First-principles data

The (101) face of Ti5ZnSb2 in I4/mcm (9.2 Å thin film) was studied in PET-OMAD-S (machine-learned potential), where its surface energy σ equals 1.61 J/m².
The (10-10) surface of Y3ZnGa2 in P-3m1 (4.3 Å film) was studied in PBEsol, where its surface energy σ equals 1.27 J/m².
The (111) face of UIr3 in Pm-3m (4.6 Å thin film) was studied in LDA+SOC, where its surface energy σ equals 2.52 J/m².
Within HSE06, the (100) face of TlSe-type InGaTe2 (12.4 Å thin film) (remark: doubtful: it includes the strain energy of another functional's geometry) is found to have a surface energy σ of 0.13 J/m².
The (11-20) face of Fe2CoNi3 in P-3m1 (7.4 Å thin film) was studied in r2SCAN, where its surface energy σ equals 2.36 J/m².
The (110) face of IrRh2Ni2Al5 in P4/mmm (6.2 Å thin film) was studied in SG4 (remark: doubtful: it includes the strain energy of another functional's geometry), where its surface energy σ equals 2.04 J/m².
Within r2SCAN+D3(BJ)-ATM, the (110) face of Y4AgZn in P4/mmm (5.0 Å thin film) is found to have a surface energy σ of 1.09 J/m².
The (100) face of Au2Zn2In in P4/mbm (3.9 Å thin film) was studied in PBEsol, where its surface energy σ equals 0.97 J/m².
The (001) face of MgCu4P2 in P4_2/mnm (7.4 Å thin film) was studied in PBEsol, where its surface energy σ equals 1.07 J/m².
The (110) face of Ti3AlO in Cmcm (8.7 Å thin film) was studied in HSEsol (remark: doubtful: it includes the strain energy of another functional's geometry), where its surface energy σ equals 2.40 J/m².
The (110) face of Cs2KInCl6 in Fm-3m (11.5 Å thin film) was studied in PBEsol+D3(BJ) (remark: doubtful: it includes the strain energy of another functional's geometry), where its surface energy σ equals 0.29 J/m².
Within r2SCAN+SOC, the (11-20) face of Nb4V2Mo3 in P-3m1 (4.5 Å thin film) is found to have a surface energy σ of 2.62 J/m².